Calculated properties

crystal & symmetry & system & theory & remark & result \\
\hline
InSe & - & sheet, +2% biaxial strain in its plane & DFT (PBE) & without LO-TO splitting & top optical phonon 208 cm-1 \\
TaNbS5 (tantalum niobium sulfide) & #38 & - & vdW-DF-cx & - & volume 24.1 Å³/atom \\
HfTa3NbC5 (hafnium tantalum niobium carbide) & #107 & (100) biaxial strain, ε = -0.75% & DFT (PBEsol) & - & density of states within about 0.2 eV of the Fermi level 0.305 states/eV per atom; energy relative to the unstrained cell 2.724 meV/atom; mean in-plane stress, positive in tension -5.187 GPa \\
TaPF & Cmmm & - & DFT (PBE) & doubtful: it includes the strain energy of another functional's geometry & energy of formation -1.02 eV/atom \\
tungsten trisulfide & #191 & - & vdW-DF-C09 & doubtful: it includes the strain energy of another functional's geometry & energy of formation -0.26 eV/atom \\
TiRu2Cu intermetallic & #123 & - & PET-MAD-S 1.6 (machine-learned potential) & - & lowest optical phonon at the zone centre (negative if imaginary) 121.7 cm⁻¹ \\
MgP2SZn3 & #123 & - & r2SCAN meta-GGA & - & lattice constant a 5.159 Å; lattice constant c 4.905 Å; density 4.001 g/cm³; mean distance to the nearest neighbour 2.471 Å \\
C2N3Ti5 & #166 & - & DFT (PBEsol) & - & lattice constant a 2.998 Å; lattice constant c 36.76 Å; density 5.315 g/cm³; mean distance to the nearest neighbour 2.113 Å; shortest distance from Ti to its first shell of neighbours 2.103 Å; longest distance from Ti to its first shell of neighbours 2.136 Å \\